DFT results

hydroxylated monoclinic ZrO2(-111) with 4.5 bridging OH nm⁻², dicarbonyl(methylcyclopentadienyl)(nitrosyl)molybdenum adsorbed, 1.33 nm² periodic slab model
functional: optB88-vdW//r²SCAN+rVV10
remark: not checked against measurements
adsorption energy for molecular (undissociated) adsorption, negative if favourable: -1.08 eV

a free-standing (0001) film of 8 cation layers cut from α (corundum, R-3c) Al2O3, indexed on a 4.8 × 4.8 × 13.0 Å cell, with 1 × (O replaced by NH) on each face per 20 Å² cell
functional: r²SCAN+rVV10
remark: not checked against measurements
mean metal–ligand bond distance ⟨d⟩ in metal layer 1 numbered from the surface and averaged over the two faces: 1.805 Å
mean metal–ligand bond distance ⟨d⟩ in metal layer 2 numbered from the surface and averaged over the two faces: 1.904 Å
mean metal–ligand bond distance ⟨d⟩ in metal layer 3 numbered from the surface and averaged over the two faces: 1.903 Å
mean metal–ligand bond distance ⟨d⟩ in metal layer 4 numbered from the surface and averaged over the two faces: 1.898 Å

AlCl adsorbed on Ir(111)
functional: rev-vdW-DF2
remark: this method missed its lab check on binding energies
Gibbs free energy change on adsorption (harmonic) at 200 °C and 10 Pa: -2.38 eV
Gibbs free energy change on adsorption (harmonic) at 300 °C and 10 Pa: -2.14 eV
Gibbs free energy change on adsorption (harmonic) at 400 °C and 10 Pa: -1.91 eV

gaseous FeI2(CO)3, name: tricarbonyldiiodoiron
functional: B2GP-PLYP-D3(BJ)//ωB97X-D3(BJ)
remark: not checked against measurements; a ground state's spin is unsure; probably a little low, as the bonds to iodine come out too short
electron affinity at the fixed neutral geometry: 3.11 eV

a-SiO2 terminated by OH at an areal density of 4.1 nm⁻², band of the Si-O stretch of OH bonded to Si (mixed with the motion of the slab's own bonds; the higher in wavenumber of 2 such; 2 modes per cell) at the reacting site after the step O-H* + SiMe3(NMe2) → O-SiMe2(NMe2)* + CH4, slab model with a cell area of 1.5 nm²
functional: rev-vdW-DF2
remark: such values missed their lab check in r2SCAN+rVV10; one small patch, and a learned potential made the glass; the product may have lower forms
mean harmonic wavenumber weighted by IR intensity: 953 1/cm

Sr-site-substituted SrZrO3 in the perovskite structure (6 Ca per 8 f.u.), one SQS supercell relaxed to zero stress, P21/m symmetry, a_pc ≤ b_pc ≤ c_pc, monodomain, fixed-strain response at T = 0 K
functional: PBEsol
remark: not checked against measurements
effective k value along a over ±1 MV/cm: 51.6
field-induced polarization along a at 1 MV/cm: 4.48 μC/cm²
a-axis stored energy density U at 1 MV/cm: 2.24 J/cm³

neutral B atom interacting with a neutral Ni atom in vacuum, lowest state found, E(AB) − E(A) − E(B)
functional: scalar-relativistic r²SCAN
remark: not checked against measurements
pair interaction energy at an interatomic distance of 0.35 Å: 789.1 eV
pair interaction energy at an interatomic distance of 0.4 Å: 563.8 eV
pair interaction energy at an interatomic distance of 0.45 Å: 411.3 eV
pair interaction energy at an interatomic distance of 0.5 Å: 301.5 eV
pair interaction energy at an interatomic distance of 0.6 Å: 162.0 eV
pair interaction energy at an interatomic distance of 0.7 Å: 86.44 eV

β-Si3N4 (space group #176), germanium substituting for silicon (Ge_Si), neutral defects at 1e20 cm⁻³
functional: HSE06 (partly with r²SCAN force constants) + T-matrix and Boltzmann transport
remark: the same calculation in r2SCAN missed its lab check; this method makes the pure crystal's conductivity far too high
average phonon-defect scattering rate at 2 THz: 0.48 ns⁻¹
average phonon-defect scattering rate at 3 THz: 5.4 ns⁻¹
average phonon-defect scattering rate at 4 THz: 18 ns⁻¹
average phonon-defect scattering rate at 6 THz: 150 ns⁻¹
average phonon-defect scattering rate at 8 THz: 100 ns⁻¹
average phonon-defect scattering rate at 12 THz: 89 ns⁻¹